Formula, Symmetry, Theory, Result
monoclinic Sc3ZrIn, "C2/m, No. 12", DFT (r2SCAN), mean Bader charge (Sc) 1.02 e; mean Bader charge (Zr) -1.16 e; mean Bader charge (In) -1.82 e
orthorhombic GdReB4, "Pbam, No. 55", DFT (r2SCAN), mean Bader charge (Gd) 1.63 e; mean Bader charge (Re) 0.37 e; mean Bader charge (B) -0.50 e
tetragonal NbW, "P4/nmm, No. 129", DFT (r2SCAN), mean Bader charge (Nb) 0.48 e; mean Bader charge (W) -0.48 e
monoclinic CsBr4, "P2_1/c, No. 14", r²SCAN+rVV10, mean Bader charge (Cs) 0.85 e; mean Bader charge (Br) -0.21 e